DFT results

- Pt at the Σ5 (310)/[001] symmetric tilt GB in body-centred cubic Mo, one Mo atom replaced by solute per 0.78 nm² of GB, 1.2 Å from the boundary plane: DFT (r2SCAN) (remark: this method missed its lab check) impurity segregation energy with respect to the substitutional position in bulk Mo (negative = attractive) -0.91 eV